According to PBE+U, monoclinic FeCr3Zn2O8 (space group C2/m) has a total magnetic moment per atom of 0.14 μB/atom.